Calculated properties

At the r²SCAN level, La₃Pd₆Sn₅ (Pmmn) shows a mean Bader basin volume V_Bader of La of 22.2 Å³, a mean Bader basin volume V_Bader of Pd of 21.6 Å³ and a mean Bader basin volume V_Bader of Sn of 23.1 Å³.
According to r²SCAN, BiMgO3 (R-3) has an electric field gradient Vzz at Mg of 1.53 ×10²¹ V/m², a quadrupole asymmetry parameter for magnesium of 0.00, a magnitude of e²qQ/h at the Mg site of 7.38 MHz, a highest ν_NQR(Mg) of 2.21 MHz, an electric field gradient Vzz at O of 9.65 ×10²¹ V/m² and a quadrupole asymmetry parameter for oxygen of 0.25.
According to r²SCAN, Sc4Pt3 (R-3m) has an optical reflectivity R at 450 nm of 27 %, an optical reflectivity R at 550 nm of 48 %, an optical reflectivity R at 633 nm of 58 % and an optical reflectivity R at 650 nm of 59 %.
At the r²SCAN level, Pd₅Sb (C2/m) shows a single-crystal elastic constant C44 of 60.0 GPa, a single-crystal elastic constant C55 of 37.3 GPa, a single-crystal elastic constant C66 of 55.5 GPa, a single-crystal elastic constant C15 of 27.4 GPa, a single-crystal elastic constant C25 of 6.0 GPa and a single-crystal elastic constant C35 of -27.7 GPa.
According to r²SCAN, CaNi₃B₂ (P6/mmm) has a small-sphere absorption in water over the 400–700 nm range of 23 μm²/μm³ and a small-sphere absorption in water over the 700–1350 nm range of 5.1 μm²/μm³.
At the r2SCAN+rVV10 level, NpPo (R-3m) shows a free-carrier plasma frequency of 2.48 eV, a √⟨v_F²⟩ of 2.97 ×10⁵ m/s, a resistivity–mean free path product (ρλ) of 25.4 ×10⁻¹⁶ Ω m², a lowest plasma frequency ωp of 2.29 eV, a maximum plasma frequency of 2.57 eV and a ρλ product along the best axis of 24.5 ×10⁻¹⁶ Ω m².
At the r²SCAN level, CuRuF₇ (Imma) shows an average electron effective mass of 19.00 m0.
According to r²SCAN, Ba2Pd3CuGe4 (P-4m2) has an electric field gradient Vzz at Ba of 1.38 ×10²¹ V/m², a quadrupole asymmetry parameter for barium of 0.50, a magnitude of e²qQ/h at the Ba site of 7.90 MHz, a highest ν_NQR(Ba) of 4.11 MHz, an electric field gradient Vzz at Cu of 1.33 ×10²¹ V/m² and a quadrupole asymmetry parameter for copper of 0.00.
At the r²SCAN level, RuRh (P-6m2) shows a mean Bader charge on ruthenium atoms of 0.10 e and a mean Bader charge on rhodium atoms of -0.10 e.
At the r2SCAN+rVV10 level, AgPbInCl₆ (P-31c) shows a 4d-projected electron count per Ag site in the occupied bands of 9.9, a silver 4d band centre (filled states only, valence band top at zero) of -1.57 eV, a 6s-projected electron count per Pb site in the occupied bands of 2.0, a lead 6s band centre (filled states only, valence band top at zero) of -6.74 eV, a 6p-projected electron count per Pb site in the occupied bands of 1.2 and a 5s-projected electron count per In site in the occupied bands of 0.8.
According to r²SCAN, Ca₅Pd₂Pt (I4/mcm) has an interband ε2 at 3 eV of 6.3 and an interband ε2 at 5 eV of 4.1.
According to r²SCAN, HfNb₂In (P4/mmm) has a mean Bader charge on hafnium atoms of 0.98 e, a mean Bader charge on niobium atoms of 0.00 e and a mean Bader charge on indium atoms of -0.98 e.
According to r²SCAN, MnCoGe (P-62m) has a 4p-projected electron count per Ge site in the occupied bands of 3.3 and an occupied Ge 4p band center relative to the Fermi level of -4.54 eV.
At the r²SCAN level, Ni₂PtAu (P4/nmm) shows a Pt magnetic moment of 0.33 Bohr magnetons.
At the r²SCAN level, LaN₂ (C2/c) shows a Re εr at 633 nm wavelength of 0.23 and an absorptive part ε2 of the complex permittivity for 633 nm light of 1.2.
According to r²SCAN, ScHf₂Pt₃ (Pmmn) has a (ρλ)_max (worst transport axis) of 23.2 ×10⁻¹⁶ Ω m².
According to r²SCAN, NaYB₁₂ (Fm-3m) has an optical reflectivity R at 450 nm of 35 %, an optical reflectivity R at 550 nm of 35 %, an optical reflectivity R at 633 nm of 30 % and an optical reflectivity R at 650 nm of 29 %.
At the r2SCAN+rVV10 level, VWSe2S2 (P-6m2) shows a magnetization of 0.10 T.
According to r²SCAN, La₂Y₃Si₄ (P2₁/c) has a magnetic moment of 0.12 Bohr magnetons per atom.
According to r2SCAN+rVV10 shifted to the HSE06 gap, C4H6CuO6 (P21/c) has an energy at which direct absorption first reaches 1 per micrometre of 4.46 eV, a calculated excess of the optical onset over the energy gap of 0.20 eV, an energy at which direct absorption first reaches 10 per micrometre of 4.51 eV, a direct absorption coefficient at 589 nm of 0.00 per μm and a theoretical maximum power conversion efficiency of a 0.5 μm thick solar cell from direct absorption of 0.0 %.
At the r2SCAN+rVV10 level, Li₂BaGeTe₄ (I-42m) shows an E_hull of 0.0 meV atom⁻¹, a cohesion energy of 3.46 eV per atom, a mass density of 4.81 g/cm³ and a formation energy with SOC of -1.015 eV per atom.
At the r²SCAN level, FeCo₅Pt₆ (Immm) shows a calculated band gap in the presence of spin-orbit coupling of 0.00 eV.
At the r²SCAN level, Mg3Ni2Ag (P4/mmm) shows an interband ε2 at 3 eV of 11 and an interband ε2 at 5 eV of 3.5.
At the r²SCAN level, Ca₂Sb₂O₂Se₃ (C2/m) (remark: elastically unstable) shows a single-crystal elastic constant C44 of 13.8 GPa, a single-crystal elastic constant C55 of 38.7 GPa, a single-crystal elastic constant C66 of -13.5 GPa, a single-crystal elastic constant C15 of 4.7 GPa, a single-crystal elastic constant C25 of 9.8 GPa and a single-crystal elastic constant C35 of 9.5 GPa.
At the r2SCAN+U level, Fr₂RbMnO₄ (Imm2) shows a heat of formation of -1.71 eV per atom.
According to r²SCAN, Ag₅Au₃S₄ (P1) has an E_hull of 35 meV atom⁻¹, a cohesion energy of 3.14 eV per atom, a mass density of 7.69 g/cm³ and a formation energy with SOC of -0.101 eV per atom.
At the r²SCAN level, LaPd₂Zn (Pnma) shows a mean Bader charge on lanthanum atoms of 1.50 e, a mean Bader charge on palladium atoms of -0.81 e and a mean Bader charge on zinc atoms of 0.12 e.
At the r2SCAN+U+rVV10 level, Fe(H₂PO₄)₂·2H₂O (P2₁/c) shows a mean Bader charge on iron atoms of 1.57 e, a mean Bader charge on hydrogen atoms of 0.66 e, a mean Bader charge on phosphorus atoms of 3.88 e and a mean Bader charge on oxygen atoms of -1.46 e.
At the r²SCAN level, zinc peroxide (Pa-3) shows a K/G of 2.29, a speed of longitudinal sound waves of 6.82 km/s, a S-wave velocity VS of 3.58 km/s, a mean acoustic wave velocity of 4.01 km/s, a Debye characteristic temperature of 561 K and a minimum lattice thermal conductivity of 1.7 W m⁻¹ K⁻¹.
At the r2SCAN+rVV10 level, Sr2Al2Br (R-3m) shows a dNN(Al–Al) of 2.60 angstrom and a shortest Sr–Br distance of 3.33 angstrom.
According to r²SCAN, CsNaPbF₆ (P312) has a hole effective mass in the ab plane of 11 m0 and a mh* (∥ c) of 4.8 m0.
At the r²SCAN level, Ca₆PdO₈ (Fm-3m) shows a K/G of 1.63, a speed of longitudinal sound waves of 7.41 km/s, a S-wave velocity VS of 4.31 km/s, a mean acoustic wave velocity of 4.78 km/s, a Debye characteristic temperature of 590 K and a minimum lattice thermal conductivity of 1.5 W m⁻¹ K⁻¹.